Calculations on the Ca_Al–H_i complex in sapphire (Al2O3) (charge +2, spin 1, about C1 symmetry, nucleus: O with 4 Al at 1.87 to 2.19 Å and 1 O at 2.15 Å, with the most spin) with DD-PBE0 on HSE06 geometries yield an isotropic ¹⁷O hyperfine coupling a of -31.5 MHz, an axial ¹⁷O hyperfine coupling b (A∥ = a + 2b) of -45.0 MHz, a quadrupole coupling eQVzz/h of ¹⁷O of -9.63 MHz and a net spin on the atom (in its Voronoi cell) of 0.549 electrons.

With DD-PBE0 on HSE06 geometries, we obtain for the Sr_Zr–Va_O complex in baddeleyite (ZrO2) (charge -1, spin 1/2, on the O site with 3 Zr at a mean 2.09 Å, about C1 symmetry, nucleus: O with 4 Zr at 2.17 to 2.33 Å, 2.18 Å from the atom with the most spin) an isotropic ¹⁷O hyperfine coupling a of -11.5 MHz, an axial ¹⁷O hyperfine coupling b (A∥ = a + 2b) of -4.72 MHz, a quadrupole coupling eQVzz/h of ¹⁷O of 0.61 MHz and a net spin on the atom (in its Voronoi cell) of 0.080 electrons.

With HSE, we obtain for Si on Hf's site next to interstitial Cu in monoclinic HfO2 (P21/c) (charge 0, spin 1/2, about C1 symmetry, nucleus: O with 1 Si at 1.64 Å and 2 Hf at 2.08 to 2.19 Å, 3.1 Å from the atom with the most spin) an isotropic ¹⁷O hyperfine coupling a of -38.1 MHz, an axial ¹⁷O hyperfine coupling b (A∥ = a + 2b) of -5.49 MHz, a quadrupole coupling eQVzz/h of ¹⁷O of -2.73 MHz, a field-gradient asymmetry η of 0.81, a net spin on the atom (in its Voronoi cell) of 0.033 electrons and a net s spin on the atom (in its PAW sphere) of 0.004 electrons.

With HSE, we obtain for Cr_Hf in hafnium zirconium oxide (HfZrO4) (No. 7) (polar orthorhombic phase, Hf and Zr in alternate (001) planes, charge -2, spin 2, about C1 symmetry, nucleus: O with 2 Zr at 1.95 to 2.05 Å and 1 Cr at 2.28 Å, 2.28 Å from the atom with the most spin) an isotropic ¹⁷O hyperfine coupling a of -10.5 MHz, an axial ¹⁷O hyperfine coupling b (A∥ = a + 2b) of -1.19 MHz, a quadrupole coupling eQVzz/h of ¹⁷O of 1.02 MHz, a field-gradient asymmetry η of 0.81, a net spin on the atom (in its Voronoi cell) of 0.050 electrons and a net s spin on the atom (in its PAW sphere) of 0.004 electrons.